Calculated properties

formula, case, theory, Qst [kJ mol⁻¹], activation barrier for intracrystalline diffusion [RT]
SiO2 in the SSZ-35 (STF) framework at 0.7 bar and 310 K, Xe alone, VASP (rev-vdW-DF2), 26.5, 1.42